DFT results

amorphous form of InGaZnO4, O atom (neighbours Zn at 1.95 Å (which has 4 O), Zn at 1.99 Å (5 O), Zn at 2.07 Å (4 O), In at 2.08 Å (5 O)), defect-free, quenched sample 5, 1 eV broadening, energy scale calibrated to ZnO's measured peak; r²SCAN with half a core hole (remark: such values missed their lab check; a learned potential made the glass); photon energy at which the O K-edge absorption cross section first reaches 0.25 Mb: 531.65 eV; O K-edge XAS centroid (528–548 eV): 538.84 eV; X-ray absorption peak energy Ep (O K edge, 1st of 3 peaks): 534.6 eV; E_peak (O K-edge XAS, 2nd of 3 peaks): 537.8 eV; position of the 3rd of 3 oxygen K-edge X-ray absorption peaks: 541.9 eV